Calculated properties

Formula	Case	Method	Remark	Oxygen-17 isotropic hyperfine coupling (HFC) [MHz]	¹⁷O hyperfine tensor eigenvalue closest to zero [MHz]	¹⁷O hyperfine principal value (intermediate in magnitude) [MHz]	Principal ¹⁷O HFCC (largest in magnitude) [MHz]
amorphous In-Ga mixed oxide with a molar In-to-Ga ratio of 1:5	O atom (neighbours Ga at 1.89 Å (which has 3 O), Ga at 1.90 Å (5 O), Ga at 1.93 Å (5 O); 2.57 Å from the defect) at an O vacancy with one H 2.1 Å away (charge 0; as H on metal; the missing O was bonded to 3 Ga; the metals nearest to the vacant site are Ga at 1.7 Å, Ga at 2.2 Å, Ga at 2.4 Å, Ga at 3.2 Å and Ga at 3.4 Å)	r²SCAN	not checked against measurements; a learned potential made the glass; this form is never the stable one in HSE06	-64.0	-50.4	-50.9	-90.7
amorphous In-Zn oxide (In:Zn = 1:2)	O atom (neighbours Zn at 1.97 Å (which has 4 O), Zn at 2.04 Å (4 O), Zn at 2.04 Å (4 O), In at 2.26 Å (5 O); 2.97 Å from the defect) at an O vacancy with one H 2.4 Å away (charge 0; as H on metal; the missing O was bonded to 2 In and 1 Zn; the metals nearest to the vacant site are In at 1.8 Å, Zn at 1.8 Å, In at 2.4 Å, In at 3.1 Å and Zn at 3.7 Å)	LAK on r²SCAN geometries	not checked against measurements; a learned potential made the glass; this form is never the stable one in HSE06	-45.2	-31.4	-31.9	-72.2
amorphous In-Ga mixed oxide with a molar In-to-Ga ratio of 1:1	O atom (neighbours Ga at 1.85 Å (which has 4 O), Ga at 1.89 Å (4 O), In at 2.15 Å (3 O); 3.87 Å from the defect) at an O vacancy holding one H (charge 0; as H on metal; the missing O was bonded to 3 In and 1 Ga; nearest metals Ga at 2.1 Å, In at 2.5 Å, In at 2.7 Å, In at 3.2 Å and In at 3.2 Å)	r²SCAN	not checked against measurements; a learned potential made the glass; this form is never the stable one in HSE06	-49.7	-39.7	-40.2	-69.2
amorphous In-Ga oxide (In:Ga = 1:2)	O atom (neighbours Ga at 1.79 Å (which has 4 O), In at 2.06 Å (4 O), In at 2.19 Å (6 O); 2.96 Å from the defect) at an O vacancy (charge +1; the missing O was bonded to 1 In and 2 Ga; nearest metals Ga at 2.0 Å, In at 2.0 Å, Ga at 2.5 Å, Ga at 3.0 Å and Ga at 3.4 Å)	r²SCAN	not checked against measurements; a learned potential made the glass; this form is never the stable one in HSE06	-62.6	-52.8	-53.3	-81.6
amorphous indium gallium zinc oxide with an atomic ratio of In:Ga:Zn = 4:1:1	O atom (neighbours In at 2.11 Å (which has 4 O), In at 2.11 Å (5 O), In at 2.24 Å (5 O); 2.19 Å from the defect) at an O vacancy with one H 3.5 Å away (charge 0; as H on metal; the missing O was bonded to 2 In, 1 Ga and 1 Zn; the metals nearest to the vacant site are Zn at 1.9 Å, In at 1.9 Å, Zn at 2.7 Å, In at 2.7 Å and In at 3.5 Å)	r²SCAN	not checked against measurements; a learned potential made the glass; it may ionize in a larger cell; this form is never the stable one in HSE06	-55.1	-37.0	-37.4	-91.0
amorphous InGaZnO4	O atom (neighbours Zn at 2.07 Å (which has 5 O), In at 2.09 Å (4 O), In at 2.12 Å (5 O), Zn at 2.13 Å (4 O); 2.48 Å from the defect) at an O vacancy holding one H (charge 0; as H on metal; the missing O was bonded to 2 In and 1 Zn; nearest metals In at 2.0 Å, In at 2.0 Å, Zn at 2.2 Å, Ga at 2.9 Å and Ga at 3.0 Å)	LAK on r²SCAN geometries	not checked against measurements; a learned potential made the glass; it may ionize in a larger cell; this form is never the stable one in HSE06	-31.7	-21.5	-22.0	-51.5
amorphous Ga-Zn mixed oxide with a molar Ga-to-Zn ratio of 1:5	O atom (neighbours Zn at 1.87 Å (which has 2 O), Zn at 1.89 Å (4 O), Zn at 1.89 Å (4 O); 5.05 Å from the defect) at an O vacancy holding one H (charge 0; as H on metal; the missing O was bonded to 2 Ga and 1 Zn; nearest metals Ga at 1.7 Å, Zn at 2.0 Å, Ga at 2.9 Å, Zn at 3.0 Å and Zn at 3.3 Å)	LAK on r²SCAN geometries	not checked against measurements; a learned potential made the glass; it may ionize in a larger cell; this form is never the stable one in HSE06	-57.0	-50.6	-50.9	-69.5
amorphous In-Ga-Zn oxide (In:Ga:Zn = 5:1:6)	O atom (neighbours Ga at 1.92 Å (which has 5 O), Zn at 1.96 Å (4 O), In at 2.09 Å (4 O); 2.94 Å from the defect) at an O vacancy with one H 3.5 Å away (charge 0; as H on metal; the missing O was bonded to 3 In; the metals nearest to the vacant site are In at 2.0 Å, In at 2.3 Å, In at 2.5 Å, In at 2.8 Å and Zn at 3.4 Å)	LAK on r²SCAN geometries	not checked against measurements; a learned potential made the glass; it may ionize in a larger cell; this form is never the stable one in HSE06	-33.0	-24.2	-24.4	-50.5